First-principles data

r2SCAN on r2SCAN+rVV10 geometries gives P in place of Hf at the 180° domain wall on (010) in polar orthorhombic (Pca21) Hf0.5Zr0.5O2 (with the tetragonal pattern reversed and the polar layers in register, which is locally Pbca, cations ordered in planes that alternate along c, charge +1, defect at (0, 0, 0) of the non-polar parent's cell, one defect per 53 Å² of wall, wall moving with oxygen crossing the cation plane) (remark: not checked against measurements; the defect partly reverses its neighbours; a lower path may be missing; uncorrected for its images' field, which can attract the wall) a barrier for the wall to step through the defect (easier direction) of 1.204 eV, a barrier for the wall to step through the defect (harder direction) of 1.426 eV, a highest overall climb for the wall to pass the defect (easier direction) of 1.828 eV and a highest overall climb for the wall to pass the defect (harder direction) of 1.829 eV. LDA on r2SCAN+rVV10 geometries predicts that substitutional Hf on the Zn site at the 180° domain wall lying in the (213̄0) plane of wurtzite ZnO (kinked IDB*, kink spacing 2½ cells, migrating by kink motion, charge state +2, one defect per 89 Å² of wall) (remark: not checked against measurements; uncorrected for its images' field, which can attract the wall) has a barrier for the wall to step through the defect (easier direction) of 0.103 eV, a barrier for the wall to step through the defect (harder direction) of 0.105 eV, a highest overall climb for the wall to pass the defect (easier direction) of 0.830 eV and a highest overall climb for the wall to pass the defect (harder direction) of 0.831 eV. LDA on r2SCAN+rVV10 geometries gives N in place of O at the 180° domain wall on (010) in polar orthorhombic (Pca21) HfO2 (with the tetragonal pattern kept and the polar layers in register, at -1% biaxial strain across the polar axis, charge -1, defect at (0.25, 0.25, 0.25) of the non-polar parent's cell, 4-fold O site, one defect per 53 Å² of wall, wall moving with oxygen staying in its cation tetrahedron) (remark: not checked against measurements; uncorrected for its images' field, which can attract the wall; may be far too low, as this method favours a form midway through the step) a barrier for the wall to step through the defect (easier direction) of 0.162 eV and a barrier for the wall to step through the defect (harder direction) of 0.399 eV.